First-principles data

TiNiSi-type LaPtSn / PBEsol / calculated electronic band gap 0.0 eV
N4S4O2 (space group P2_1/c, No. 14) / r2SCAN+rVV10 / compression modulus 14 GPa
Bi2GeTe4 (space group R3m, No. 160) / evGW0 from r2SCAN / E_g^dir (evGW₀) 0.60 eV [measured: Bi2GeTe4 (R-3m): band gap 0.2 eV (0 K)]
SrTb2Se4(001) slab (space group Pnma, No. 62) / r²SCAN / γ_surf 0.6 J m-2
InAlBiAs (space group I212121), (012) surface / r²SCAN (remark: on (012), N next to Al, H to As) / r²SCAN barrier height ΔE‡ for dissociating adsorbed NH3 1.16 eV / NH3 dissociated-state energy with the fragments next to each other (r2SCAN meta-GGA) -0.73 eV / energy of the NH3 dissociation transition state with the r2SCAN functional -0.306 eV
Zn2Ge3O8 (space group P4_332, No. 212) / r²SCAN / ρ 5.71 g/cc / energy relative to competing phases 5 meV per atom / energy of cohesion 4.65 eV atom⁻¹ [measured: density 5.72 g/cm³ (ordered spinel, X-ray density)]
Pb3SiO5 (space group P21) / DD-r2SCANH with spin-orbit coupling / calculated electronic band gap 3.7 eV
SrNbO3 (space group Pnma) / RPBE (remark: +2.22 eV and +3.34 eV on other faces) / DFT-RPBE adsorption energy E_ads of C 4.36 eV
Hf2VAl3 (space group R-3m, No. 166) / r²SCAN / heat of formation -0.5 eV atom⁻¹
Ge3Se4(201) slab (space group C2/m, No. 12) / r2SCAN+rVV10 / γ_surf 0.3 J m-2
MnFe3Al2 (space group Cmmm, No. 65) / r²SCAN / magnetic moment per atom 1.7 μB per atom
Zn3Ta2O8(001) slab (space group C2/c, No. 15), slab: large / the study of adsorption in HSE06+D4 (starting from r2SCAN's structures) / energy of adsorption of OH from the D4-corrected HSE06 hybrid functional 1.69 eV
Ni5InAl2(110) slab (space group Cmmm, No. 65), non-spin-polarized / r²SCAN / γ_surf 1.6 J m-2
KAgIn (space group Cmcm, No. 63) / r²SCAN / compression modulus 28 GPa
Zn2Ni9O13 (space group C2/m) / r²SCAN / heat of formation -1.2 eV atom⁻¹
CaCo2As2 (space group I4/mmm, No. 139) / r²SCAN / heat of formation -0.6 eV atom⁻¹